[HSE] zinc-blende indium monophosphide (F-43m, #216), Bi incorporated on the In sublattice, most stable geometry for each charge state: triply degenerate eigenvalue of the elastic dipole tensor (q = +2, E_F = E_v, > 0 for dilatation of the crystal) = 5.1 eV
[DD-r2SCAN] zinc-blende AlAs (F-43m), Cu on Al's site, in its lowest form at each charge (remark: not checked against measurements): triply degenerate eigenvalue of the elastic dipole tensor (q = -2, E_F = E_v, > 0 for dilatation of the crystal) = -0.8 eV